At the r2SCAN+rVV10 level, CaLa$_2$Sb$_2$ (I4/mmm, tetragonal) shows an atomic volume of 33.2 A^3/atom.

According to r2SCAN with independent particles and HSE06's gap, where absorption reaches 1 per μm, CuGaSeS (I2$_1$2$_1$2$_1$, orthorhombic) has a photon energy at α = 1 × 10⁴ cm⁻¹ of 1.83 eV.